DFT results

LAK on r²SCAN geometries gives an O atom (bonded to 1 In and 2 Ga; 3.27 Å from the defect) at interstitial H (charge -1; as a hydroxyl; nearest metals Ga at 2.6 Å, Zn at 2.6 Å, Zn at 2.7 Å, In at 3.0 Å and Ga at 3.2 Å) in amorphous InGaZnO4 (remark: such values missed their lab check; a learned potential made the glass; it may ionize in a larger cell; metals trap two of the electrons, and in HSE06 such forms are almost never as stable as charge +1; includes a lasting rearrangement of the glass) a ¹⁷O QCC (C_Q) of 4.19 MHz.
harmonic transition-state theory on rev-vdW-DF2 gives Ta(NH3)F4* isomerization to Ta(NH2)(HF)F3* on ε-TaN(10-11) (N termination) (remark: this method missed its lab check on barriers; only an estimate, as no saddle converged) a log10 of the forward rate coefficient in s⁻¹ at 200 °C of -9.3, a log10 of the forward rate coefficient in s⁻¹ at 300 °C of -5.2, a log10 of the forward rate coefficient in s⁻¹ at 400 °C of -2.3 and a log10(k_rev/s⁻¹) at 300 °C of 2.1.
B3LYP-D4/C-PCM with no outer waters gives aqueous-phase [Bi(C3H4N2)(H2O)7]3+ (dodecahedral, singlet, ligand bound by 1 ring N, protonated at ring N; ligand, in any protonation state: imidazole) a highest harmonic vibrational frequency of 3831 1/cm.
rev-vdW-DF2//r²SCAN+rVV10 gives the reaction HfCl4 → HfCl3* + Cl* (dissociative adsorption) on clean molybdenum (110) surface (cell cross-section 1.12 nm² parallel to the surface) (remark: r2SCAN+rVV10 missed its lab check on barriers) a transition-state energy relative to the adsorbed state of 0.03 eV, a relative energy of the transition state (zero = separated reactants) of -2.84 eV and a reverse barrier of 0.00 eV.